Simulation summary

## Al3Sc (space group Pm-3m), Fe migration by the vacancy mechanism, on Al's site, paired with a vacancy of Al
optB86b-vdW on r2SCAN geometries results
remark: not checked against measurements
solute–vacancy binding energy (positive = attractive): -0.09 eV

## TiAl3 (space group I4/mmm), La migration by the vacancy mechanism, on Al's site, paired with a vacancy of Al
RPBE on r2SCAN geometries results
remark: not checked against measurements
solute–vacancy binding energy (positive = attractive): 1.19 eV

## WC (space group P-6m2), Si migration by the vacancy mechanism, on W's site, paired with a vacancy of W
RPBE on r2SCAN geometries results
remark: not checked against measurements
solute–vacancy binding energy (positive = attractive): 0.86 eV

## divanadium nitride (space group P-31m), aluminum diffusion by exchange with a vacancy, replacing vanadium, with a vanadium-site vacancy as its partner
r²SCAN results
remark: not checked against measurements
solute–vacancy binding energy (positive = attractive): 0.14 eV

## pentatitanium trisilicide (space group P6₃/mcm), sodium diffusion by exchange with a vacancy, replacing titanium, with a titanium-site vacancy as its partner
optB86b-vdW on r2SCAN geometries results
remark: not checked against measurements
solute–vacancy binding energy (positive = attractive): 0.17 eV

## N3 Nb4 (space group I4/mmm), tungsten diffusion by exchange with a vacancy, replacing niobium, with a niobium-site vacancy as its partner
r²SCAN results
remark: not checked against measurements
solute–vacancy binding energy (positive = attractive): 0.13 eV

## nickel monosilicide (space group Pnma), copper diffusion by exchange with a vacancy, replacing nickel, paired with a nickel vacancy, b the shortest and c the longest axis
RPBE on r2SCAN geometries results
remark: not checked against measurements
solute–vacancy binding energy (positive = attractive): 0.12 eV

## zirconium (space group P6₃/mmc), cobalt diffusion by exchange with a vacancy, replacing zirconium, with a zirconium-site vacancy as its partner
RPBE on r2SCAN geometries results
remark: not checked against measurements
solute–vacancy binding energy (positive = attractive): 0.15 eV

## dimolybdenum nitride (space group I4₁/amd), tantalum diffusion by exchange with a vacancy, replacing molybdenum, with a molybdenum-site vacancy as its partner
r²SCAN results
remark: not checked against measurements; the host's order may not be its lowest; the perfect host can distort, which makes this less sure
solute–vacancy binding energy (positive = attractive): 0.05 eV

## ruthenium aluminide (space group Pm-3m), manganese diffusion by exchange with a vacancy, replacing ruthenium, with a ruthenium-site vacancy as its partner
RPBE on r2SCAN geometries results
remark: not checked against measurements
solute–vacancy binding energy (positive = attractive): 0.04 eV

## MoSi2 (space group I4/mmm), Pt migration by the vacancy mechanism, on Mo's site, paired with a vacancy of Mo
optB86b-vdW on r2SCAN geometries results
remark: not checked against measurements; may not be converged with the cell's size
solute–vacancy binding energy (positive = attractive): 0.28 eV

## diniobium nitride (space group P-31m), molybdenum diffusion by exchange with a vacancy, replacing niobium, with a niobium-site vacancy as its partner
RPBE on r2SCAN geometries results
remark: not checked against measurements
solute–vacancy binding energy (positive = attractive): 0.18 eV